{"formula": "AlZn3", "sg": "R-3m", "xc": "r2SCAN-L", "density of states within about 0.2 eV of the Fermi level [states/eV per atom]": 0.290, "mean Fermi velocity [10⁵ m/s]": 13.60}